Computed values

At the transition-state theory on optB88-vdW//r²SCAN+rVV10 level, the reaction O-H* + PCl3 → O-PCl2* + HCl on dehydrated a-SiO2 (1.4 free OH nm⁻², strained and exposed Si) (1.45 nm² cell, gas at 10 Pa) (remark: r2SCAN+rVV10 missed its lab check on sticking probabilities; one patch of a glass that a learned potential made; the slab has a lower form; with estimated vibrations) shows a log10 of the net rate per site in s⁻¹, ignoring competing reactions (150 °C) of -7.8, a log10 of the net rate per site in s⁻¹, ignoring competing reactions (250 °C) of -6.4, a log10 of the net rate per site in s⁻¹, ignoring competing reactions (350 °C) of -5.5 and a log10 of the net rate per site in s⁻¹, ignoring competing reactions (450 °C) of -4.7.